In5P4As (I-4) was studied in HSE06, where its calculated max. energy gap near E<sub>F</sub> equals 1.293 eV and its calculated energy of the lowest unoccupied state relative to the highest occupied state equals 1.293 eV.
Within HSE06, I<sub>S</sub> (site 2 of 3) in gamma-lithium thiophosphate (1/16 substitution) is found to have a calculated max. energy gap near E<sub>F</sub> of 1.403 eV, a calculated energy of the lowest unoccupied state relative to the highest occupied state of 1.398 eV, a total magnetic moment per cell of 1 μB and a largest local magnetic moment (spin contribution) of 0.265 μB.
Cu<sub>2</sub>HfSe<sub>3</sub>(110) (C2/m, no. 12) (7.5 Å thick film) was studied in PBEsol, where its surface energy equals 0.6 J/m^2.
Within WC, Rh<sub>Ag</sub> in chalcopyrite silver indium sulfide (I-42d, no. 122) (1/8 substitution) (remark: doubtful: the moment doesn't fit the electron count, so bands are partly filled on this k-mesh) is found to have a total magnetic moment per cell of 1.259 μB and a largest local magnetic moment (spin contribution) of 0.793 μB.
Within r²SCAN, Mo substituting for In in zinc-blende InSb (F-43m) (1 in 16) is found to have a total magnetic moment per cell of 1.074 μB and a largest local magnetic moment (spin contribution) of 0.843 μB.
Within WC, V<sub>2</sub>MoRu (P4/mmm, no. 123) is found to have a DOS within ~0.4 eV of E<sub>F</sub> of 0.681 states/eV per atom.
S<sub>Se</sub>[0] (next to 4 Cd) in Cd<sub>2</sub>Zn<sub>6</sub>S<sub>5</sub>Se<sub>3</sub> (P3m1, no. 156) (48 atoms per supercell) was studied in r²SCAN, where its mean outward relaxation of the nearest neighbours around the defect equals -0.086 Å and its largest displacement of a host atom equals 0.132 Å.
Within r²SCAN+rVV10, LuPdAl(10-10) (P-62m, no. 189) (6.2 Å thick film) is found to have a workfunction of 3.2 eV.